Computed values

At the PBEsol level, L12 Al$_3$Zr (Pm$\bar{3}$m, cubic) (remark: not checked against measurements) shows a S$_F$, summed over both spins of 32.2 Å⁻², an average carrier speed at the Fermi level of 8.76 ×10⁵ m/s and a g(E$_F$), electronic density of states per atom at the Fermi level of 0.424 states/(eV atom).
According to TASK, Hf$_2$Ni$_2$Sn (P4/mbm, tetragonal) (remark: not checked against measurements; the lattice has imaginary phonons at 295 K in one or more functionals) has a S$_F$, summed over both spins of 17.8 Å⁻², an average carrier speed at the Fermi level of 5.89 ×10⁵ m/s and a g(E$_F$), electronic density of states per atom at the Fermi level of 0.328 states/(eV atom).
At the PBEsol level, MoP (P$\bar{6}$m2, hexagonal) (remark: not checked against measurements) shows a S$_F$, summed over both spins of 27.8 Å⁻², an average carrier speed at the Fermi level of 6.95 ×10⁵ m/s and a g(E$_F$), electronic density of states per atom at the Fermi level of 0.380 states/(eV atom).
At the TASK level, AlB2-type ScB2 (P6/mmm) (remark: not checked against measurements) shows a S$_F$, summed over both spins of 27.9 Å⁻², an average carrier speed at the Fermi level of 7.28 ×10⁵ m/s and a g(E$_F$), electronic density of states per atom at the Fermi level of 0.249 states/(eV atom).
At the RPBE level, Ru$_2$Al$_3$ (I4/mmm, tetragonal) (remark: not checked against measurements) shows a S$_F$, summed over both spins of 17.6 Å⁻², an average carrier speed at the Fermi level of 6.10 ×10⁵ m/s and a g(E$_F$), electronic density of states per atom at the Fermi level of 0.263 states/(eV atom).
According to TASK, Mo$_2$CoB$_2$ (Immm, orthorhombic) (remark: not checked against measurements) has a S$_F$, summed over both spins of 29.0 Å⁻², an average carrier speed at the Fermi level of 4.06 ×10⁵ m/s and a g(E$_F$), electronic density of states per atom at the Fermi level of 0.504 states/(eV atom).
At the LAK level, FeB-type TiB (remark: not checked against measurements) shows a S$_F$, summed over both spins of 29.0 Å⁻², an average carrier speed at the Fermi level of 4.49 ×10⁵ m/s and a g(E$_F$), electronic density of states per atom at the Fermi level of 0.433 states/(eV atom).
According to TASK, Ni$_5$Al$_3$ (Cmmm, orthorhombic) (with the a axis shorter than b) (remark: not checked against measurements) has a S$_F$, summed over both spins of 24.3 Å⁻², an average carrier speed at the Fermi level of 4.50 ×10⁵ m/s and a g(E$_F$), electronic density of states per atom at the Fermi level of 0.450 states/(eV atom).
At the r2SCAN level, AlB2-type TaB2 (P6/mmm) (remark: not checked against measurements) shows a S$_F$, summed over both spins of 53.2 Å⁻², an average carrier speed at the Fermi level of 10.2 ×10⁵ m/s and a g(E$_F$), electronic density of states per atom at the Fermi level of 0.311 states/(eV atom).
According to LAK, Heusler LuCu2In (Fm-3m) (remark: not checked against measurements) has a S$_F$, summed over both spins of 21.5 Å⁻², an average carrier speed at the Fermi level of 7.80 ×10⁵ m/s and a g(E$_F$), electronic density of states per atom at the Fermi level of 0.329 states/(eV atom).
According to LAK, δ-AuSn (remark: not checked against measurements) has a S$_F$, summed over both spins of 27.3 Å⁻², an average carrier speed at the Fermi level of 12.7 ×10⁵ m/s and a g(E$_F$), electronic density of states per atom at the Fermi level of 0.320 states/(eV atom).
At the RPBE level, HfOsSi (P$\bar{6}$2m, hexagonal) (remark: not checked against measurements; the lattice has imaginary phonons at 295 K in one or more functionals) shows a S$_F$, summed over both spins of 20.3 Å⁻², an average carrier speed at the Fermi level of 5.30 ×10⁵ m/s and a g(E$_F$), electronic density of states per atom at the Fermi level of 0.430 states/(eV atom).
At the r2SCAN level, half-Heusler MgNiBi (remark: not checked against measurements) shows a S$_F$, summed over both spins of 27.3 Å⁻², an average carrier speed at the Fermi level of 7.40 ×10⁵ m/s and a g(E$_F$), electronic density of states per atom at the Fermi level of 0.473 states/(eV atom).
At the TASK level, YNi4Si (Cmmm) (with the a axis shorter than b) (remark: not checked against measurements) shows a S$_F$, summed over both spins of 27.2 Å⁻², an average carrier speed at the Fermi level of 4.70 ×10⁵ m/s and a g(E$_F$), electronic density of states per atom at the Fermi level of 0.546 states/(eV atom).
At the TASK level, Sc$_2$RuIn (P4/mmm, tetragonal) (remark: not checked against measurements) shows a S$_F$, summed over both spins of 16.6 Å⁻², an average carrier speed at the Fermi level of 7.62 ×10⁵ m/s and a g(E$_F$), electronic density of states per atom at the Fermi level of 0.276 states/(eV atom).
According to RPBE, NaTl-type LiAl (remark: not checked against measurements) has a S$_F$, summed over both spins of 9.53 Å⁻², an average carrier speed at the Fermi level of 5.94 ×10⁵ m/s and a g(E$_F$), electronic density of states per atom at the Fermi level of 0.214 states/(eV atom).
At the RPBE level, Rh2Si (Pnma) (remark: not checked against measurements) shows a S$_F$, summed over both spins of 21.8 Å⁻², an average carrier speed at the Fermi level of 2.56 ×10⁵ m/s and a g(E$_F$), electronic density of states per atom at the Fermi level of 0.891 states/(eV atom).
According to HSE06, nickeline (NiAs) (P63/mmc) (remark: not checked against measurements; the lattice has imaginary phonons at 295 K in one or more functionals) has a S$_F$, summed over both spins of 33.6 Å⁻², an average carrier speed at the Fermi level of 10.1 ×10⁵ m/s and a g(E$_F$), electronic density of states per atom at the Fermi level of 0.322 states/(eV atom).
At the HSE06 level, CaCu$_4$In (F$\bar{4}$3m, cubic) (remark: not checked against measurements) shows a S$_F$, summed over both spins of 26.8 Å⁻², an average carrier speed at the Fermi level of 7.41 ×10⁵ m/s and a g(E$_F$), electronic density of states per atom at the Fermi level of 0.432 states/(eV atom).
At the r2SCAN level, α′-Ag3In (Pm-3m) (remark: not checked against measurements) shows a S$_F$, summed over both spins of 33.5 Å⁻², an average carrier speed at the Fermi level of 13.7 ×10⁵ m/s and a g(E$_F$), electronic density of states per atom at the Fermi level of 0.289 states/(eV atom).
At the TASK level, ZrBe$_2$ (P6/mmm, hexagonal) (remark: not checked against measurements; the lattice has imaginary phonons at 295 K in one or more functionals) shows a S$_F$, summed over both spins of 31.3 Å⁻², an average carrier speed at the Fermi level of 5.32 ×10⁵ m/s and a g(E$_F$), electronic density of states per atom at the Fermi level of 0.509 states/(eV atom).
At the LAK level, CrB-type TaB (remark: not checked against measurements) shows a S$_F$, summed over both spins of 20.8 Å⁻², an average carrier speed at the Fermi level of 7.96 ×10⁵ m/s and a g(E$_F$), electronic density of states per atom at the Fermi level of 0.194 states/(eV atom).
According to r2SCAN + spin-orbit coupling, CsCl-type PdBe (remark: not checked against measurements; the lattice has imaginary phonons at 295 K in one or more functionals) has a S$_F$, summed over both spins of 38.1 Å⁻², an average carrier speed at the Fermi level of 8.58 ×10⁵ m/s and a g(E$_F$), electronic density of states per atom at the Fermi level of 0.517 states/(eV atom).
At the r2SCAN level, B2 RhAl (Pm-3m) (remark: not checked against measurements) shows a S$_F$, summed over both spins of 17.6 Å⁻², an average carrier speed at the Fermi level of 8.77 ×10⁵ m/s and a g(E$_F$), electronic density of states per atom at the Fermi level of 0.218 states/(eV atom).
According to r2SCAN + spin-orbit coupling, MoIr$_3$ (P6$_3$/mmc, hexagonal) (remark: not checked against measurements) has a S$_F$, summed over both spins of 31.2 Å⁻², an average carrier speed at the Fermi level of 5.28 ×10⁵ m/s and a g(E$_F$), electronic density of states per atom at the Fermi level of 0.573 states/(eV atom).
At the PBEsol level, C49-TiSi$_2$ (remark: not checked against measurements) shows a S$_F$, summed over both spins of 14.4 Å⁻², an average carrier speed at the Fermi level of 4.98 ×10⁵ m/s and a g(E$_F$), electronic density of states per atom at the Fermi level of 0.266 states/(eV atom).
According to r2SCAN, L21 Ni$_2$ZnGe (remark: not checked against measurements) has a S$_F$, summed over both spins of 42.6 Å⁻², an average carrier speed at the Fermi level of 7.10 ×10⁵ m/s and a g(E$_F$), electronic density of states per atom at the Fermi level of 0.440 states/(eV atom).
According to TASK, AlB$_2$ (P6/mmm, hexagonal) (remark: not checked against measurements) has a S$_F$, summed over both spins of 31.2 Å⁻², an average carrier speed at the Fermi level of 16.4 ×10⁵ m/s and a g(E$_F$), electronic density of states per atom at the Fermi level of 0.108 states/(eV atom).
At the LAK level, YNi$_2$Si$_2$ (I4/mmm, tetragonal) (remark: not checked against measurements) shows a S$_F$, summed over both spins of 29.3 Å⁻², an average carrier speed at the Fermi level of 5.33 ×10⁵ m/s and a g(E$_F$), electronic density of states per atom at the Fermi level of 0.635 states/(eV atom).
According to TASK, SrAg$_2$Ge$_2$ (I4/mmm, tetragonal) (remark: not checked against measurements) has a S$_F$, summed over both spins of 19.2 Å⁻², an average carrier speed at the Fermi level of 9.60 ×10⁵ m/s and a g(E$_F$), electronic density of states per atom at the Fermi level of 0.277 states/(eV atom).
At the r2SCAN level, hcp Ca (remark: not checked against measurements) shows a S$_F$, summed over both spins of 18.6 Å⁻², an average carrier speed at the Fermi level of 5.13 ×10⁵ m/s and a g(E$_F$), electronic density of states per atom at the Fermi level of 1.20 states/(eV atom).
At the HSE06 level, ordered Mg$_{0.5}$Zn$_{0.5}$Ag (Fm$\bar{3}$m, cubic) (remark: not checked against measurements) shows a S$_F$, summed over both spins of 34.9 Å⁻², an average carrier speed at the Fermi level of 15.8 ×10⁵ m/s and a g(E$_F$), electronic density of states per atom at the Fermi level of 0.231 states/(eV atom).